Calculated properties

| Formula | Space group | Method | Remark | Mixing enthalpy with respect to I4mm Pb4MgS3Se2 and I4mm Pb4MgTe3Se2 [meV per atom] |
|---|---|---|---|---|
| Mg2Pb8Te5SSe4 | Amm2, no. 38 | PET-OMat-S (machine-learned potential) | doubtful: the cell and its end members may not have kept one structure | 14.45 |